Crystal & Symmetry & Case & Theory & Remark & Substitutional energy [eV] \\
\hline
Pd$_{5}$HgSe & P4/mmm, No. 123 & point defect Cl$_{\mathrm{Se}}$, 1 in every 4 substituted & optPBE-vdW & doubtful: it includes the strain energy of another functional's geometry & 1.35 \\
In$_{3}$Ga$_{3}$As$_{2}$Sb$_{4}$ & Pmm2, No. 25 & point defect Al$_{\mathrm{Ga}}$ (site 1 of 3), 1 in every 6 substituted & r2SCAN+D3(BJ) & - & -0.04 \\